amorphous InGaZnO4 (cooled at 3 K/ps), random atom, defect-free; r2SCAN ΔSCF (remark: not checked against measurements; a learned potential made the glass); In 3d XPS binding-energy shift from the element's mean in the defect-free film (14-site average): -0.09 eV; In 3d core-level binding energy shift relative to the In average in the defect-free film (minimum over 14 sites): -0.62 eV; highest In 3d core-level shift among 14 sites, relative to the mean In 3d binding energy of the defect-free film: 0.37 eV; 1σ width of the In 3d core-level shift (CLS) distribution for 14 sites: 0.27 eV; average In 3d chemical shift for indium bonded to 5 O (7 sites, relative to the mean indium binding energy in the defect-free film): 0.02 eV; average In 3d chemical shift for indium bonded to 6 O (7 sites, relative to the mean indium binding energy in the defect-free film): -0.20 eV